DFT results

r2SCAN gives trigonal B$_2$CaK$_3$O$_6$ (space group P$\bar{3}$m1, No. 164) a calculated energy band gap of 0.00 eV.